Calculated properties

With r²SCAN+D3(BJ), we obtain for BiSbSe2Te (P2/m) a mean electron effective mass of 0.14 m_e.
Calculations on Mg2SnGeN4 (Pc) (+2% uniaxial strain along [001]) with PBE yield a mean electron effective mass of 0.21 m_e.
With r2SCAN, we obtain for Lu2 Nb1 O8 Ta1 (Immm) (-1.2% axial strain in the [001] direction) a mean electron effective mass of 1.04 m_e.
Calculations on Ca1 S2 Sn1 (R-3m) with PBEsol yield a mean electron effective mass of 0.26 m_e.